DFT results

[B2GP-PLYP-D3(BJ)//ωB97X-D3(BJ)] gaseous BH(NMe2)2, name: bis(dimethylamino)borane (remark: not checked against measurements): adiabatic ionization potential = 7.64 eV
[ωB97M-V//ωB97X-D3(BJ)] gaseous PCl3, name: phosphorus trichloride (remark: not checked against measurements): adiabatic ionization potential = 9.79 eV, adiabatic electron affinity (EA_a) = 1.25 eV, vertical detachment energy (VDE) of the anion = 3.75 eV
[PBE0-D3(BJ)//ωB97X-D3(BJ)] gaseous [CuCl]2, name: copper monochloride dimer (remark: not checked against measurements): adiabatic ionization potential = 8.67 eV, vertical electron affinity EA_v = 0.83 eV, adiabatic electron affinity (AEA) for forming the rearranged anion = 1.75 eV, vertical electron detachment energy of the rearranged anion = 2.37 eV
[CCSD(T)//ωB97X-D3(BJ)] gaseous AsCl2(NHMe), name: dichloro(methylamino)arsine (remark: not checked against measurements; the ion is at best metastable): adiabatic ionization potential = 9.05 eV
[CCSD(T)//ωB97X-D3(BJ)] gaseous AlMe2(NEtMe), name: (ethylmethylamido)dimethylaluminium (remark: not checked against measurements): adiabatic ionization potential = 7.74 eV
[CCSD(T)//ωB97X-D3(BJ)] gaseous AlHF, name: fluorohydridoaluminium: adiabatic ionization potential = 7.71 eV
[ωB97M-V//ωB97X-D3(BJ)] gaseous Ti(SiMe3)Cl2, name: dichloro(trimethylsilyl)titanium (remark: not checked against measurements; a ground state's spin is unsure): adiabatic ionisation energy to the rearranged cation = 6.55 eV
[ωB97M-V//ωB97X-D3(BJ)] gaseous SnMe(tBu), name: (tert-butyl)(methyl)tin (remark: not checked against measurements): adiabatic ionization potential = 7.14 eV
[r²SCAN-D4//ωB97X-D3(BJ)] gaseous BCl, name: boron monochloride: adiabatic ionization potential = 9.55 eV
[ωB97M-V//ωB97X-D3(BJ)] gaseous In, name: indium atom (remark: not checked against measurements): adiabatic ionization potential = 5.76 eV
[ωB97M-V//ωB97X-D3(BJ)] gaseous CHF2CF (remark: not checked against measurements): adiabatic ionization potential = 10.01 eV
[ωB97M-V//ωB97X-D3(BJ)] gaseous Rh(NMe3), name: (trimethylamine)rhodium (remark: not checked against measurements; a ground state's spin is unsure): adiabatic ionization potential = 5.66 eV